Calculated properties

rev-vdW-DF2 predicts that I substituting for one Pd atom at a depth of 4.5 Å in Pd(111) has a perpendicular height of iodine measured from the outermost atoms of the clean surface of -4.40 Å, an off-center displacement of I of 0.11 Å, a closest iodine–palladium contact distance of 2.78 Å, a Bader charge on I of 0.41 e and a max. host atom displacement of 0.12 Å.
harmonic transition-state theory on RPBE//rev-vdW-DF2 predicts that the elementary step AlBr3* + * → AlBr2* + Br* on W(110) (remark: a pose with a barely broken bond is lower) has a 200 °C forward rate constant, log10(k/s⁻¹) of 12.2, a 300 °C forward rate constant, log10(k/s⁻¹) of 12.3 and a 400 °C forward rate constant, log10(k/s⁻¹) of 12.3.
rev-vdW-DF2 predicts that the reaction Mo(N(CH3)2)* + H* → Mo* + HN(CH3)2* on Si-terminated Mo3Si(110) (remark: this method puts whole depositions too far uphill) has a reaction energy at infinite separation of the adsorbed species of 0.24 eV.
PBE0-D3(BJ) predicts that gaseous SiCl2 has a d(Si-Cl), centre to ligand of 2.078 Å, an IAO partial charge of the central Si atom of 0.58 e and a Bader partial charge on the Si centre of 1.50 e.
r²SCAN predicts that a Zn atom (neighbours O at 1.86, 1.91, 2.05 and 2.06 Å; nearest metal Zn at 2.71 Å; 4.7 Å from the defect) at an O vacancy (charge +1; the missing O was bonded to 4 Zn; nearest metals Zn at 1.7 Å, Zn at 2.0 Å, Zn at 2.4 Å, Zn at 2.5 Å and Zn at 3.4 Å) in amorphous indium-zinc oxide (1:3 In:Zn) (remark: not checked against measurements; a learned potential made the glass; the isotropic part lacks core polarization; this form is never the stable one in HSE06) has a ⁶⁷Zn isotropic hyperfine parameter A_iso of 19.6 MHz, a principal ⁶⁷Zn hyperfine coupling constant of smallest magnitude of 18.5 MHz, a principal ⁶⁷Zn HFCC (middle in magnitude) of 18.8 MHz and a largest-magnitude principal component of the zinc-67 hyperfine interaction of 21.6 MHz.
HSE gives wurtzite Al0.67Sc0.33N with Be on 6.25% of the cation sites and compensating vacancies on 2.08% of the N sites (fully relaxed, single Al29Sc16Be3N47 SQS) (remark: the same calculation in r2SCAN+rVV10 missed its lab check) an ion-clamped dielectric constant perpendicular to c of 4.75 and an ε_∞,∥ of 4.98.
r2SCAN molecular dynamics predicts that a lattice Ge atom given an initial recoil energy in Ge (Fd-3m) (primary knock-on atom with 4 bonds to Ge, given 51.4 eV of kinetic energy along [-0.04 -0.73 1], 35° from head-on with a bonded neighbor, aimed 0.6 Å wide of the Ge atom 4.0 Å ahead, one 144-atom simulation at 0 K) has an instantaneous KE of the primary recoil (t = 5.82 fs) of 48.36 eV, an instantaneous KE of the primary recoil (t = 7.82 fs) of 45.72 eV, an instantaneous KE of the primary recoil (t = 12.02 fs) of 39.27 eV, an instantaneous KE of the primary recoil (t = 17.64 fs) of 36.62 eV, an instantaneous KE of the primary recoil (t = 25.89 fs) of 28.38 eV and an instantaneous KE of the primary recoil (t = 39.91 fs) of 9.43 eV.
r2SCAN+rVV10 predicts that the etch step *Ga + *OH + HBr(g) → *Ga-Br + H2O(g) (HBr turning OH into H2O) on GaN(10-10), with one OH on each top Ga and one H on each top N (0.99 nm² cell) (remark: the saddle covers only a later part of the step; charges from the smooth valence density) has a Bader charge of the reacting Ga atom at the transition state of 1.62 e, a Bader charge of the reacting O atom at the transition state of -1.34 e, a Bader charge of the reacting Br atom at the transition state of -0.62 e and a Bader charge of the reacting H atom at the transition state of 0.64 e.
LC-ωPBE-D3(BJ)/SMD//B3LYP-D4 predicts that the aqueous cleavage of the B-N bond of B(NH2)(OH)-NHB(NH2)2 (a cluster model of boron nitride) by F⁻ (extra explicit waters: 3, etchant: 1 M, mechanism: associative) (remark: this method missed its lab check) has a ΔG‡ at 25 °C (maximum rise in G from the reactants or any prior minimum) of 102.8 kJ mol⁻¹ and a lg(k/s⁻¹) per bond from Eyring theory at 25 °C and c(etchant) = 1 mol/L of -5.2.
ωB97M-V//ωB97X-D3(BJ) gives gaseous ZrCl2I (name: dichloroiodozirconium) a Zr 4d contribution to the hole orbital after ionisation without geometry relaxation of 73 %, a Zr 5s contribution to the hole orbital after ionisation without geometry relaxation of 21 %, a proportion of the orbital vacated on vertical ionisation lying outside the occupied shells of the free atoms of 5 % and an rms radius of the hole orbital for vertical ionization of 1.5 Å.
r²SCAN predicts that interstitial H next to interstitial O in HfZrO4 (Pc) (polar orthorhombic phase, Hf and Zr in alternate (001) planes, charge -3) has a q_Bader(O) averaged over 2 atoms 3.5 Å from the defect center of -1.34 e, a Bader charge of one O atom 3.7 Å from the defect center of -1.33 e, a Bader charge of one O atom 3.9 Å from the defect center of -1.35 e and a Bader charge of one O atom 4.3 Å from the defect center of -1.30 e.
PBE0-D3(BJ)//ωB97X-D3(BJ) predicts that dissociative attachment of a free electron to an isolated OsCl molecule to form Os⁻ and Cl (remark: not checked against measurements; includes a large, rough spin-orbit shift) has a 0 K thermochemical threshold energy of 2.70 eV.
r2SCAN-D4//ωB97X-D3(BJ) predicts that the gas-phase ion-pair formation e⁻ + nOctSH → CH3CH2CH2CH2CH2CH2CH2⁺ (rearranged) + CH2SH⁻ + e⁻ (parent molecule: 1-octanethiol) (remark: not checked against measurements) has a 0 K thermochemical threshold energy of 9.57 eV.
r2SCAN+rVV10 gives tetragonal HfO2 (P42/nmc) whose O sites are 6.25% vacant, uncompensated (σ = 0, Hf32O60 supercell) (remark: the tetragonal cell is distorted, and is tetragonal only on average) an average effective coordination number of Hf of 6.2, a mean Hf bond length of 2.130 Å, an average effective coordination number of O of 3.3 and a mean O bond length of 2.130 Å.
r2SCAN on HSE06 geometries predicts that interstitial C in monoclinic HfO2 (P21/c) (charge +3, spin 1/2, about C1 symmetry, nucleus: O with 1 C at 1.39 Å and 3 Hf at 2.24 to 2.30 Å, 1.39 Å from the atom with the most spin) (remark: this charge is never the stable one; in a test radical the isotropic part was over 25% off the all-electron value) has an isotropic ¹⁷O hyperfine constant A_iso of -29.4 MHz and a ¹⁷O anisotropic HFCC A_aniso (A∥ = A_iso + 2A_aniso) of -13.4 MHz.
r2SCAN-D4//ωB97X-D3(BJ) gives the reaction SeCl(SH)(g) + e⁻ → Se(SH)⁺(g) + Cl⁻(g) + e⁻ (remark: not checked against measurements; a ground state's spin is unsure) a 0 K thermochemical threshold energy of 7.87 eV.
CCSD(T)//PBE0-D3(BJ) predicts that the gas-phase reaction Al(NH2)(NMe2)2 → Al(NH2)(NMe2) + NMe2 (remark: not checked against measurements) has a bond dissociation enthalpy (BDE) at 298 K of 386.5 kJ mol⁻¹.
r2SCAN+rVV10 predicts that Cl-substituted hydroxylated α-Al2O3(0001), initially 15.3 bridging OH per nm², with 15.3 per nm² of them replaced by Cl (cell area 1.37 nm²) (remark: a rebuilt layer, which a real surface needn't reach; from a provisional projection) has a mean ICOHP of the intact Al–O back bonds before modification, for surface Al bonded to 2 Cl of the added atoms of -4.89 eV and a mean ICOHP of the intact Al–O back bonds after modification, for surface Al bonded to 2 added Cl of -5.31 eV.
ωB97M-V//ωB97X-D3(BJ) gives the gas-phase dissociation BF3(OMe2)⁻ (in loosely held pieces) → BF3⁻ + Me2O (remark: not checked against measurements) a ΔE_diss(0 K) of 2.09 eV.
LAK + a Boltzmann-Landauer line model gives a polycrystalline fluorite CoSi2 interconnect line with no liner (trench twice as deep as wide, 295 K, diffuse walls, grains as long as the conductor is wide) (remark: not checked against measurements; some of the line model's inputs missed their lab checks; the grain boundaries' resistance may not be converged; a grain boundary is taken without spin, though a magnetic state lies lower; the grain boundaries' resistance may depend on the cell) a resistance per unit length for a 8 nm wide trench of 3880 Ω/μm, a resistance per unit length for a 10 nm wide trench of 2080 Ω/μm, a resistance per unit length for a 15 nm wide trench of 690 Ω/μm, a resistance per unit length for a 20 nm wide trench of 322 Ω/μm and a resistance per unit length for a 50 nm wide trench of 32.7 Ω/μm.
scalar-relativistic Hartree-Fock gives a single gas-phase pair of neutral H atoms (lowest electronic state found, relative to the separated-atom limit) (remark: not checked against measurements) an energy relative to the separated atoms at R = 0.05 Å of 238.1 eV, an energy relative to the separated atoms at R = 0.07 Å of 156.4 eV, an energy relative to the separated atoms at R = 0.1 Å of 95.84 eV, an energy relative to the separated atoms at R = 0.125 Å of 68.12 eV, an energy relative to the separated atoms at R = 0.15 Å of 50.06 eV and an energy relative to the separated atoms at R = 0.2 Å of 28.46 eV.
PBE0-D3(BJ)/SMD//B3LYP-D4 predicts that the reaction of H2O2 with GeH(GeH3)3 in water to give H2O and Ge(OH)(GeH3)3 (solutes in molecular (undissociated) form, 1 M in pure water, implicit solvation only) (remark: checked against only a few measurements) has a Gibbs free energy of reaction at 25 °C of -343.7 kJ mol⁻¹.
r2SCAN ΔSCF gives an O atom (neighbours Ga at 1.81 Å (which has 4 O), Zn at 1.95 Å (4 O), In at 2.28 Å (4 O); 3.19 Å from the defect) at an O vacancy (charge 0; the missing O was bonded to 1 In and 2 Ga; nearest metals Ga at 1.4 Å, In at 1.7 Å, Ga at 2.9 Å, Zn at 3.3 Å and Ga at 3.4 Å) in a-InGaZnO (In:Ga:Zn = 1:2:1) (remark: not checked against measurements; a learned potential made the glass) an O 1s BE shift vs. mean O BE of the defect-free film of -0.86 eV.
rev-vdW-DF2 predicts that Ga in place of one Mo atom 4.4 Å below the Mo(110) surface has a perpendicular height of gallium measured from the outermost atoms of the clean surface of -4.41 Å, an off-center displacement of Ga of 0.04 Å, a closest gallium–molybdenum contact distance of 2.74 Å, a Bader charge on Ga of -0.16 e and a max. host atom displacement of 0.05 Å.
r²SCAN predicts that Be_In–H_i in zinc-blende InP (charge 0, C3v symmetry, local vibrational mode: the highest of 7 found about its light atoms, mainly a stretch of P-H) (remark: further local modes may be missing) has a fraction of the mode's kinetic energy localized on the defect's H atom of 0.97, a squared amplitude of the normalized mass-weighted eigenvector on a P atom 1.42 Å from the defect H of 0.03 and a tilt of the defect H atom's oscillation direction away from ⟨111⟩ of 0 °.
r²SCAN gives a Zn atom (bonded to 4 O; 2.52 Å from the defect) at an O vacancy (charge +2; the missing O was bonded to 2 In and 2 Zn; nearest metals Zn at 2.3 Å, In at 2.4 Å, Zn at 2.5 Å, In at 2.6 Å and Zn at 3.0 Å) in a-InGaZnO (In:Ga:Zn = 5:1:6) (remark: such values missed their lab check; a learned potential made the glass) a C_Q(⁶⁷Zn) of 27.3 MHz and a quadrupole asymmetry parameter η of 0.67.
B2GP-PLYP-D3(BJ)//ωB97X-D3(BJ) gives gaseous [GaH3]2 (name: gallium trihydride dimer) (remark: not checked against measurements) an AIE (cation is a loosely bound fragment complex) of 8.89 eV, an adiabatic EA with rearrangement of the anion of 0.61 eV and a vertical detachment energy (VDE) of the structurally rearranged anion of 2.95 eV.
rev-vdW-DF2 with spin-orbit coupling gives a 3-layer stack of InSe in AbbA CaaC AbbA stacking (stacking listed bottom to top, anions in uppercase) (remark: not checked against measurements) a calculated VBM–CBM gap of 0.70 eV.
scalar-relativistic r2SCAN gives an isolated system of one neutral copper atom and one neutral molybdenum atom (lowest electronic state found, relative to the separated-atom limit) (remark: not checked against measurements) an energy relative to the separated atoms at R = 0.7 Å of 558.9 eV, an energy relative to the separated atoms at R = 0.8 Å of 319.8 eV, an energy relative to the separated atoms at R = 0.9 Å of 191.9 eV, an energy relative to the separated atoms at R = 1 Å of 118.4 eV, an energy relative to the separated atoms at R = 1.1 Å of 73.97 eV and an energy relative to the separated atoms at R = 1.2 Å of 46.44 eV.
ωB97X-D3(BJ) predicts that gaseous WO2(NMe2)2⁻ (doublet, anion of: bis(dimethylamido)dioxotungsten) has a center-to-ligand W-O separation of 1.753 Å, a center-to-ligand W-N separation of 2.030 Å, a N–W–N angle of 90 °, a smallest N–W–O bond angle of 110 °, a widest N–W–O angle of 114 ° and an O–W–O angle of 116 °.
r2SCAN+rVV10 gives Pca2₁ Hf0.5Zr0.5O2 with 6.25% Y on cation sites, compensated by vacancies on 1.56% of O sites ((001)-oriented film at +3% biaxial strain, single Hf15Zr15Y2O63 special quasirandom structure, lowest unconstrained polarization-switching path found for 32 formula units) (remark: not checked against measurements; the path passes a structure below both polar states; its saddle is one of uniform reversal) a ferroelectric switching energy barrier of 16.3 meV per formula unit.
CCSD(T)//ωB97X-D3(BJ) gives the electron-induced loss of a singly charged bromine cation from gas-phase GaH2Br leaving neutral GaH2 and 2 free electrons (remark: not checked against measurements) a 0 K thermochemical threshold energy of 15.64 eV.